Computed values

Compound  Symmetry  Method  Calculated offset of the lowest direct bandgap above the fundamental bandgap with the GLLB-SC functional [eV]
tetragonal Al1 As3 In4 Li2 Se4  I-4m2, no. 119  GLLB-SC  0.00
orthorhombic Ge2 N2 O1  Cmc2₁, no. 36  GLLB-SC  0.08
orthorhombic As2 Cs1 In1 Zn1  Pnma, no. 62  GLLB-SC  0.00
orthorhombic As1 Bi1 O3  Pna2₁, no. 33  GLLB-SC  0.03
orthorhombic Pt1 Se1 Sn1  Pca2₁, no. 29  GLLB-SC  0.30
monoclinic Ca2 Ga1 In2 O8 Sc1  P2₁/m, no. 11  GLLB-SC  0.20
layered LiNbO₂  -  GLLB-SC  0.00
triclinic Hf1 N2 Nb2 O6 Ti1  P-1, no. 2  GLLB-SC  0.09